{"formula": "Si", "case": "C in an interstitial position (Cᵢ), charge +1, spin 1/2, about C2v symmetry, nucleus: Si with 1 C at 1.77 Å and 2 Si at 2.29 Å, 1.77 Å from the atom with the most spin", "xc": "HSE06", "remark": "the isotropic part lacks core polarization", "principal ²⁹Si hyperfine value (smallest in size) [MHz]": 40.1, "principal ²⁹Si hyperfine value (middle in size) [MHz]": 40.3, "principal ²⁹Si hyperfine value (largest in size) [MHz]": 40.8}
{"formula": "4H-SiC", "sg": "P63mc", "case": "B on Si's site next to interstitial C, 4H polytype, charge 0, spin 1/2, on the hexagonal site of Si, about Cs symmetry, nucleus: Si with 4 C at 1.86 to 1.89 Å, 2.65 Å from the atom with the most spin, mean of 2 alike", "xc": "HSE06", "remark": "the isotropic part lacks core polarization", "principal ²⁹Si hyperfine value (smallest in size) [MHz]": -68.6, "principal ²⁹Si hyperfine value (middle in size) [MHz]": -69.5, "principal ²⁹Si hyperfine value (largest in size) [MHz]": -79.4}